Calculated properties

Task: estimate the AM05 result for In2Ga2AsN3 in #6 (remark: doubtful: it includes the strain energy of another functional's geometry).
Answer: mixing energy relative to InGaN2 and InGaAs2 in the Pmc21 structure 220.7 meV per atom